Calculated properties

r²SCAN ΔSCF gives the silicon-fluorine pair (SiHf–FO) in monoclinic HfO2 (P21/c) (charge +1, on the O site with 3 Hf at 2.04 to 2.14 Å, atom: Hf with 6 O at 2.03 to 2.22 Å and 1 F at 2.12 Å, 2.1 Å from the defect) (remark: such values missed their lab check, which had only other elements; the frozen core may make Hf's shifts 10 to 20% too large) a Hf 4f core-level binding energy shift from the defect-free crystal of 0.41 eV, an initial-state term of ΔEB(Hf 4f) (defective minus perfect crystal) of 0.37 eV and a screening contribution to the Hf 4f binding-energy shift with respect to the pristine crystal of 0.04 eV.
PBEsol ΔSCF on HSE06 geometries predicts that a Hf atom (bonded to 5 O at 1.94 to 2.15 Å; 2.2 Å from the defect's centre; 0.8 Å into the amorphous HfO2 from the interface) at an O vacancy (charge +1; spin moment 1 μB; 2.7 Å into the amorphous HfO2 from the interface) in a stack of all-amorphous HfO2-on-SiO2 stack (remark: atoms' shifts narrowly missed their lab check; one small model of the interface; the mean of any spin-split line; includes a wider rearrangement of the stack; includes a move of the unpaired electrons, which photoemission may not show; the frozen core made Hf's shifts 21% too large in test molecules) has a XPS binding-energy shift of Hf 4f from the same atom's defect-free value of -0.13 eV.